crystal; space group; system; method; remark; ω_max(Γ) [cm^-1]
FrNiH; Cmcm; at the lattice parameters of FrPdH; BEEF-vdW; without LO-TO splitting; 1596
ordered Mg0.4Cd0.6Te; R3m; (10-10) biaxial strain, ε = -2%; PBEsol; without LO-TO splitting; 276
Ir2C; Pnnm; -; r2SCAN; "doubtful; without LO-TO splitting"; 644
ordered Sr0.25Ba0.75S; P4/mmm; -; PBEsol; without LO-TO splitting; 247
Rb2LaScS4; P2/m; -; r2SCAN; without LO-TO splitting; 281
half-Heusler TiIrAs; F-43m; -; PET-OMAD-S (machine-learned potential); without LO-TO splitting; 251
SrAlSi2; P-3m1; -; PBEsol; without LO-TO splitting; 388
wurtzite BeS; P63mc; at 3 GPa; r2SCAN; without LO-TO splitting; 626
B2NAs; P-4m2; -1.6% uniaxial strain along [001]; PBEsol; without LO-TO splitting; 843
LaInF6; Fm-3m; (001) biaxial strain, ε = +2%; r2SCAN; without LO-TO splitting; 561
Hf2Mo; Cmcm; uniaxially strained by +1% along [010]; MACE-MPA-0 (machine-learned potential); without LO-TO splitting; 148
MgSc2GeO6; R3; -; r2SCAN; without LO-TO splitting; 671
CsRb2Ir3S6; Cm; (001) biaxial strain, ε = -2%; PBEsol; without LO-TO splitting; 384
MoSi2C3; P63mc; -; MACE-MPA-0 (machine-learned potential); without LO-TO splitting; 718
Mg2Al2S2Se3; P-3m1; uniaxially strained by -3% along [1-100]; HSE06+D3; without LO-TO splitting; 587
Cd5Se2Te3; I-4m2; -; PBEsol; without LO-TO splitting; 178
CsTlHfF6; P312; -; PET-MAD-S 1.6 (machine-learned potential); without LO-TO splitting; 567
BaCaCu2P2; P-3m1; -; PBEsol; without LO-TO splitting; 280
Mg2Sn2GeO8; C2; -; r2SCAN; without LO-TO splitting; 702
YScZn6; P4/mmm; -; HSE06; without LO-TO splitting; 253
ordered Si0.5Sn0.5; P63mc; (0001) biaxial strain, ε = -2%; PBEsol; without LO-TO splitting; 357
ordered ZnGa0.5Al0.5; C2/m; under 16 GPa; HSE06; without LO-TO splitting; 323
Zr2NTe; P63/mmc; -; HSE06; without LO-TO splitting; 481
Y2PtIn; P4/mmm; -; PBEsol; without LO-TO splitting; 181